First-principles data

HSE run on monoclinic hafnium dioxide (P21/c, monoclinic), interstitial carbon atom, charge +1, spin 1/2, about C1 symmetry, nucleus: O with 1 C at 1.41 Å and 3 Hf at 2.16 to 2.32 Å, 1.41 Å from the atom with the most spin finished: smallest-magnitude principal value of the ¹⁷O hyperfine tensor = 0.51 MHz, ¹⁷O A-tensor eigenvalue of intermediate magnitude = 2.40 MHz, largest-magnitude principal value of the ¹⁷O hyperfine tensor = -43.7 MHz, core-polarisation term of the isotropic ¹⁷O HFCC = 10.5 MHz
HSE run on alpha-quartz SiO2 (P3221), Ga on Si's site next to P on Si's site, charge -1, spin 1/2, about C1 symmetry, nucleus: O with 1 P at 1.54 Å and 1 Ga at 1.83 Å, 1.54 Å from the atom with the most spin (remark: this charge is never the stable one) finished: smallest-magnitude principal value of the ¹⁷O hyperfine tensor = -9.68 MHz, ¹⁷O A-tensor eigenvalue of intermediate magnitude = -10.4 MHz, largest-magnitude principal value of the ¹⁷O hyperfine tensor = -29.4 MHz, core-polarisation term of the isotropic ¹⁷O HFCC = 4.66 MHz
HSE run on alpha-Al2O3 (R-3c), Sb on Al's site, charge -1, spin 1/2, about C3 symmetry, nucleus: O with 4 Al at 1.88 to 2.00 Å, 2.93 Å from the atom with the most spin, mean of 3 alike finished: smallest-magnitude principal value of the ¹⁷O hyperfine tensor = -37.0 MHz, ¹⁷O A-tensor eigenvalue of intermediate magnitude = -37.1 MHz, largest-magnitude principal value of the ¹⁷O hyperfine tensor = -51.9 MHz, core-polarisation term of the isotropic ¹⁷O HFCC = 3.23 MHz